DFT results

With DFT (r2SCAN), we obtain for ScHfTi4 [P-6, no. 174] a N(E) within ~0.4 eV of E_F of 0.994 states/eV per atom and a highest zone-center phonon frequency of the computed cell of 264.1 1/cm. Calculations on Co2ZrGe2 [I4/mmm] with BEEF-vdW yield a N(E) within ~0.4 eV of E_F of 0.741 states/eV per atom. Calculations on FeHfSb2 [P-3m1, no. 164] with DFT-PBEsol yield a N(E) within ~0.4 eV of E_F of 0.620 states/eV per atom and a highest zone-center phonon frequency of the computed cell of 258.0 1/cm. With DFT-PBEsol, we obtain for Co4RuWSi4 [Cmmm, no. 65] a N(E) within ~0.4 eV of E_F of 0.924 states/eV per atom, a G_VRH of 51.31 GPa, an isotropic Young's modulus in the Voigt–Reuss–Hill (VRH) scheme of 143.3 GPa, a highest zone-center phonon frequency of the computed cell of 556.5 1/cm, a Voigt-Reuss-Hill Poisson ratio ν_VRH of 0.397 and a longitudinal wave speed c_L in a polycrystal of 5.867 km/s. With DFT-PBEsol, we obtain for Mg3ZnZr4Rh4 [I4mm, no. 107] a N(E) within ~0.4 eV of E_F of 0.605 states/eV per atom, a G_VRH of 56.74 GPa, an isotropic Young's modulus in the Voigt–Reuss–Hill (VRH) scheme of 144.2 GPa, a highest zone-center phonon frequency of the computed cell of 317.0 1/cm, a ΔH_mix relative to MgZrRh (P4/nmm) and ZnZrRh (P4/nmm) of 1.335 meV atom⁻¹ and a Voigt-Reuss-Hill Poisson ratio ν_VRH of 0.271. With DFT-PBEsol, we obtain for Ag3AsO4 [P-43n, no. 218] (biaxially strained by +3% in the (001) plane, cell otherwise fixed) a N(E) within ~0.4 eV of E_F of 0.267 states/eV per atom, a total energy per atom referenced to zero strain of 12.53 meV atom⁻¹ and an average in-plane stress (tensile positive) of 4.215 GPa. With DFT (r2SCAN), we obtain for Pt3Au6ZnHg2 [Cmm2, no. 35] (biaxial ε_∥ = +1%, (100) plane) a N(E) within ~0.4 eV of E_F of 0.303 states/eV per atom, a total energy per atom referenced to zero strain of 0.890 meV atom⁻¹ and an average in-plane stress (tensile positive) of 0.878 GPa. Calculations on Cu2In [C2/c] with WC yield a N(E) within ~0.4 eV of E_F of 0.277 states/eV per atom. With hybrid DFT (HSE06), we obtain for HfNbTa2Ge2 [Cmcm, no. 63] (at 10 gigapascals) a N(E) within ~0.4 eV of E_F of 0.303 states/eV per atom. Calculations on Ru3Zn2Si [P2/m, no. 10] with hybrid DFT (HSE06) yield a N(E) within ~0.4 eV of E_F of 0.688 states/eV per atom. Calculations on V5Fe3 [Cmmm] with DFT (r2SCAN) (remark: doubtful: the cells may be in different spin or electronic states, so their differences needn't come from the stated change) yield a N(E) within ~0.4 eV of E_F of 0.715 states/eV per atom and a highest zone-center phonon frequency of the computed cell of 302.6 1/cm. Calculations on Bi4PdRh [P2/m, no. 10] with MS-B86bl yield a N(E) within ~0.4 eV of E_F of 0.298 states/eV per atom. With rVV10, we obtain for ZrMoS4 [Pmmn] (+2.4% uniaxial strain along [100]) a N(E) within ~0.4 eV of E_F of 0.620 states/eV per atom, a total energy per atom referenced to zero strain of 4.908 meV atom⁻¹ and a longitudinal stress in uniaxial tension (+) or compression (−) of 2.890 GPa. With r2SCAN+SOC, we obtain for TaNbPt2Pd8 [C2/m, no. 12] (+4.5% strain applied along the [100] axis) a N(E) within ~0.4 eV of E_F of 0.586 states/eV per atom. Calculations on Co4Ni4AsP3 [I4mm] (at 10 GPa) with r2SCAN+SOC yield a N(E) within ~0.4 eV of E_F of 0.326 states/eV per atom. With DFT-PBEsol, we obtain for NaFe2BiO6 [R3, no. 146] a N(E) within ~0.4 eV of E_F of 0.366 states/eV per atom, a spin polarization near the Fermi level of -25.85 %, a G_VRH of 56.42 GPa, an isotropic Young's modulus in the Voigt–Reuss–Hill (VRH) scheme of 148.9 GPa, a C11 of 257.4 GPa and a C12 of 133.3 GPa. With HISS, we obtain for TaNbPt2Au8 [C2/m] a N(E) within ~0.4 eV of E_F of 0.447 states/eV per atom. Calculations on GaBi [P4/nmm, no. 129] (at the lattice parameters of InBi) with sX-LDA yield a N(E) within ~0.4 eV of E_F of 0.329 states/eV per atom. Calculations on HfMn4Zn [F-43m, no. 216] with DFT-PBEsol yield a N(E) within ~0.4 eV of E_F of 1.231 states/eV per atom, a G_VRH of 82.25 GPa, an isotropic Young's modulus in the Voigt–Reuss–Hill (VRH) scheme of 219.7 GPa, a C11 of 321.5 GPa, a C12 of 172.7 GPa and a C44 of 87.94 GPa. With r2SCAN+D3(BJ), we obtain for MgAgSe2O6 [C2/m, no. 12] a N(E) within ~0.4 eV of E_F of 0.212 states/eV per atom. With DFT (LDA), we obtain for TiMo3S2Se6 [P3m1, no. 156] (biaxially strained by -4.5% in the (0001) plane, cell otherwise fixed) a N(E) within ~0.4 eV of E_F of 0.217 states/eV per atom. With r2SCAN+rVV10, we obtain for Zr6Cr3Ir2Au [Cmmm, no. 65] a N(E) within ~0.4 eV of E_F of 0.683 states/eV per atom, a spin polarization near the Fermi level of -39.42 % and a largest local magnetic moment (spin contribution) of 2.607 Bohr magnetons. With hybrid DFT (HSE06), we obtain for ZrAu2CuZn2 [C2/m, no. 12] a N(E) within ~0.4 eV of E_F of 0.445 states/eV per atom. With r2SCAN-L, we obtain for YLu3Al4 [Im-3m, no. 229] a N(E) within ~0.4 eV of E_F of 0.429 states/eV per atom and a ΔH_mix relative to YAl (Pm-3m) and LuAl (Pm-3m) of 4.549 meV atom⁻¹. With hybrid DFT (HSE06), we obtain for Zr3HfAl8 [P3m1, no. 156] a N(E) within ~0.4 eV of E_F of 0.263 states/eV per atom. Calculations on HfV2Rh9 [P-3m1, no. 164] (biaxial ε_∥ = +0.8%, (0001) plane) with hybrid DFT (HSE06) yield a N(E) within ~0.4 eV of E_F of 0.438 states/eV per atom, a total energy per atom referenced to zero strain of 3.154 meV atom⁻¹ and an average in-plane stress (tensile positive) of 4.578 GPa. With OFR2, we obtain for LaCo2PtAl2 [Cccm, no. 66] a N(E) within ~0.4 eV of E_F of 0.819 states/eV per atom. Calculations on Ni2PdSn [I4/mmm] (on the lattice of Ni2AuSn) with MS-B86bl yield a N(E) within ~0.4 eV of E_F of 0.806 states/eV per atom. Calculations on MgTiAg4 [Cmmm, no. 65] with GAM yield a N(E) within ~0.4 eV of E_F of 0.660 states/eV per atom. With PBEsol+SOC, we obtain for Co4Al3GaGe4 [I4mm] a N(E) within ~0.4 eV of E_F of 0.475 states/eV per atom, a largest local magnetic moment (spin contribution) of 0.485 Bohr magnetons and a largest magnitude of the atomic orbital moment μ_L of 0.025 Bohr magnetons. Calculations on RuAl2 [Pnma, no. 62] with TASK yield a N(E) within ~0.4 eV of E_F of 0.335 states/eV per atom. Calculations on Be4TeO3 [P-43m, no. 215] with DFT-PBEsol yield a N(E) within ~0.4 eV of E_F of 0.182 states/eV per atom.